Computed values

compound  system  functional  remark  result
clean TiN (100) facet  reaction Hf(NMe2)4 → C8H23HfN4* + H* (by C-H scission, on the surface's metal atoms; Hf(NMe2)4 = tetrakis(dimethylamido)hafnium) at a full inhibitor layer of pyridine (bound by pyridine → C5H4N* + ½ H2; 4.5 per nm²), less one molecule per cell,, lateral cell area 1.78 nm², under 10 Pa of gas  transition-state theory on r2SCAN+rVV10  not checked against measurements; a higher saddle may lie on the way; assumes that the H is carried off; its electronic state is in doubt; with estimated vibrations  log10(net TOF / s⁻¹) at 150 °C, without competing reactions -26.4; log10(net TOF / s⁻¹) at 250 °C, without competing reactions -22.8; log10(net TOF / s⁻¹) at 350 °C, without competing reactions -20.3
ZB indium phosphide  indium vacancy, charge -2, spin 1/2, about C3v symmetry, nucleus: In with 4 P at 2.55 to 2.58 Å, 2.56 Å from the atom with the most spin, mean of 3 alike  PBEsol on HSE06 geometries  -  Voronoi spin population of the atom 0.007 electrons
CH* → C* + H* on Ru(10-11)  -  r2SCAN+rVV10//rev-vdW-DF2  the same calculation in rev-vdW-DF2 missed its lab check  forward barrier Ea,fwd, referenced to the adsorbed reactant 0.88 eV
Ti_3 on clean α-Al2O3(0001)  best structure from the search, no reaction with the substrate  DFT (PBEsol)  the same calculation in r2SCAN+rVV10 missed its lab check  energy per atom to break the cluster up completely into isolated adatoms on the surface 0.84 eV; adatom detachment energy (one atom, final state an isolated adatom) 1.21 eV; formation energy per atom with respect to bulk metal 1.37 eV; cohesive energy per atom of the adsorbed cluster, including its bonding to the surface, vs. free atoms (positive = bound) 4.46 eV